Simulation summary

## Cr1 Ir2 Ta1 [P4/mmm, no. 123], 193Ir Mössbauer spectrum
DFT-r2SCAN results
chemical isomer shift of Ir relative to iridium metal: 0.94 mm/s

## W1 Zn1 Zr2 [P4/mmm, no. 123]
DFT-r2SCAN results
absorption cross section per particle volume (C_abs/V) for a small sphere immersed in water, 400 to 700 nm: 11 μm²/μm³
absorption cross section per particle volume (C_abs/V) for a small sphere immersed in water, 700 to 1350 nm: 6.6 μm²/μm³